Computed values

formula; system; theory; combined contribution of all boron atoms to the net spin magnetisation [electrons]; combined contribution of all manganese atoms to the net spin magnetisation [electrons]; combined contribution of all nitrogen atoms to the net spin magnetisation [electrons]
c-BN; Mn-for-B substitution, net charge -1, spin state S = 5/2, defect symmetry ~Td; HSE06; 0.25; 4.21; 0.54